First-principles data

GeSiC2 (space group P-4m2), (001)-plane biaxial strain: -2.25% | DFT (PBE) | volume 11.0 Å³/atom
caesium silver indium chloride double perovskite (space group Fm-3m) | HSE06@PBE | calculated smallest direct gap 2.378 eV
Co2ZrO5 (space group Cmcm) | PBE+U | net magnetic moment 0.00 μB/atom
antifluorite K2Se (space group Fm-3m), +3% biaxial strain in the (001) plane, other dimensions held | HSE06@PBE | calculated smallest direct gap 2.943 eV
YGa2AlN4 (space group I-4m2) | DFT (PBEsol) | mean electron effective mass 0.26 m_e
calcite-type chromium orthoborate, AFM, alternating (0001) planes | PBE+U (remark: doubtful: it includes the strain energy of another functional's geometry) | energy relative to the ferromagnetic start 16.29 meV per Cr atom
W3MoS3Se5 (space group P3m1) | GFN1-xTB (tight binding) (remark: doubtful) | hole mass (harmonic mean over directions) 1.783 m_e
PbGe (space group F-43m), at 4 GPa | PW91 | volume 31.2 Å³/atom
VTiCN (space group R3m), uniaxial strain ∥ [1-100]: +2% | SCAN | density of states within about 0.2 eV of the Fermi level 0.410 states/eV per atom | mean Fermi velocity 4.445 10⁵ m/s
CdZnO2 (space group R3m) | PET-OMAD-S (machine-learned potential) | volume 13.8 Å³/atom
hafnium(IV) telluride (space group P-3m1), at 4 GPa | PBE+D3(BJ) | change in volume -8.522 %
HfPtSi (space group F-43m) | SevenNet-l3i5 (machine-learned potential) | shear modulus (Hill average) 34.38 GPa | Young's modulus (Hill average) 95.74 GPa | elastic constant C11 187.0 GPa | elastic constant C12 128.6 GPa | elastic constant C44 38.34 GPa
Sn3Ge4Si3 (space group Cm), (11-20)-plane biaxial strain: +1% | DFT (PBEsol) | energy relative to the unstrained cell 1.953 meV/atom | mean in-plane stress, positive in tension 1.242 GPa
BaGeO2, 2D slab | rev-vdW-DF2 | electron affinity 1.48 eV
ZnCdSe2 (space group P3m1) | DFT (PBE) | volume 26.5 Å³/atom
SnSi5 (space group I-4m2) | HSE06@PBE | calculated band gap 0.82 eV
L10 titanium monoaluminide | vdW-DF-cx | volume 15.9 Å³/atom
Ba2PbWO6 (space group I4/m) | MACE-MPA-0 (machine-learned potential) (remark: without LO-TO splitting) | highest zone-center phonon frequency 746 cm-1
In2SeS (space group P-6m2), (0001)-plane biaxial strain: -2% | vdW-DF-C09 | volume 26.8 Å³/atom
NiAsVO5 (space group C2/c) | PBE+U | volume 12.2 Å³/atom
Na2Hf3Cl8 (space group R3m) | DFT (PBEsol) | formation energy -1.56 eV/atom
TiSnS4 (space group P3m1) | AM05 | mean electron effective mass 0.87 m_e
HfSiO4 (space group Cmmm) | vdW-DF-cx | hole mass (harmonic mean over directions) 1.628 m_e
zinc germanium dinitride (space group P3m1), +2.4% biaxial strain in (10-10), no Poisson relaxation | revPBE+D3(BJ) | mean in-plane stress, positive in tension 7.831 GPa